| formula | space group | system | functional | ionisation energy [eV] |
|---|---|---|---|---|
| PbB2Se4 | I422 | (100) surface, 3.7 Å film | HSE06 | 5.7 |